Calculated properties

## orthorhombic V12CuGe3 in #47, neutral vanadium-site vacancy (v_V) (site 1 of 5), supercell of 32 atoms
HSE06 results
N(E) within ~0.4 eV of EF: 0.718 states/eV per atom

## SrTl3, (111) surface slab, t ≈ 8 Å, outermost Sr atoms replaced with La
r²SCAN results
WF: 3.44 eV

## La3PdSn3Ge2 in P31m, neutral Sn vacancy, 27-atom cell
LDA results
N(E) within ~0.4 eV of EF: 0.568 states/eV per atom

## monoclinic TiSi3C4 (010) in #8, film thickness 7.8 Å
optB88-vdW results
E_vac − E_CBM: 3.81 eV

## BaLa3In2 in Pmc21, Pb substituting for In (10-fold site), 1 in 8
PET-OMat-S (machine-learned potential) results
substitution energy: -0.33 eV

## monoclinic HfTa2MoC4 in #12
GGA-PBEsol results
ΔEf: -0.59 eV atom⁻¹

## Mg2AuAg in P4/mmm, Cu substituting for Mg, 1 in 16
r²SCAN+SOC results
substitution energy: 0.92 eV

## tetragonal Hf4NbC4 in #87, molybdenum substituting for niobium (Mo_Nb), substitution level 1/4
HSE06 results
N(E) within ~0.4 eV of EF: 0.336 states/eV per atom

## monoclinic VSn2S4Se2 in #12, two-dimensional (2D) nanosheet, 1-layer
BEEF-vdW results
WF: 6.19 eV

## HfTiPd4Al2 in P-6m2, (11-20) surface, 4.2 Å film
HSE06 results
calculated band gap: 0.00 eV

## orthorhombic La4Ni3Sb8 in #42
HSEsol results
N(E) within ~0.4 eV of EF: 0.378 states/eV per atom

## monoclinic PbZr3O7 in #11, fluorine substituting for oxygen (F_O) (site 6 of 7), substitution level 1/28
GGA-PBEsol results
substitution energy: 1.74 eV

## rhombohedral Pd3SbO8 in #166, neutral hydrogen in an interstitial position (H_i), supercell of 24 atoms
r²SCAN results
maximum host-atom displacement: 0.552 Å

## Heusler TiCo2Sn (110), film thickness 6.4 Å
GGA-PBEsol results
surface energy: 1.83 J/m^2

## monoclinic SrZnSn2 in #11
GGA-PBEsol results
bulk modulus: 47 GPa

## tetragonal Y2PtGa8 in #123, neutral carbon in an interstitial position (C_i), supercell of 44 atoms
r²SCAN+SOC results
N(E) within ~0.4 eV of EF: 0.306 states/eV per atom

## trigonal Ta2CrC3 in #164, copper substituting for chromium (Cu_Cr), substitution level 1/8
r²SCAN+rVV10 results
remark: doubtful: it includes the strain energy of another functional's geometry
substitution energy: 3.28 eV

## triclinic Cu2HPS4 in #1
r²SCAN results
ρ: 3.553 g/cm³
mean nearest-neighbour (NN) spacing: 1.928 Å
unit cell dimension a: 5.050 Å
length of lattice vector b: 5.137 Å
unit-cell edge length c: 6.260 Å
mean separation ⟨d⟩ between copper and its 4 closest neighbors: 2.292 Å

## rhombohedral MoIr3O8 in #148, neutral oxygen-site vacancy (V_O) (next to 3 Ir), 24 atoms per supercell, pure elements as reference
revTPSS results
remark: doubtful: it includes the strain energy of another functional's geometry
energy of formation: 3.53 eV

## monoclinic Si2GeN4 in #11
MS2 results
calculated widest band gap in the vicinity of the Fermi level: 4.120 eV
calculated occupied-unoccupied gap: 4.120 eV

## trigonal ZrPdAs in #157, niobium substituting for zirconium (Nb_Zr), substitution level 1/9
r²SCAN results
N(E) within ~0.4 eV of EF: 0.567 states/eV per atom

## L10 CoPt, indium substituting for platinum (In_Pt), substitution level 1/16
optPBE-vdW results
N(E) within ~0.4 eV of EF: 1.252 states/eV per atom
spin polarization near the Fermi level: -62.44 %
net spin magnetisation per cell: 34.59 μB
largest on-site spin moment: 1.862 μB

## stannite Cu2CdSnSe4 in I-42m, Pd substituting for Cu, 1 in 8
Hartree-Fock results
remark: doubtful
net spin magnetisation per cell: 1 μB
largest on-site spin moment: 0.907 μB

## tetragonal Hf4Ir3Cu in #139, silver substituting for iridium (Ag_Ir) (8-fold site), substitution level 1/12
r²SCAN results
N(E) within ~0.4 eV of EF: 0.571 states/eV per atom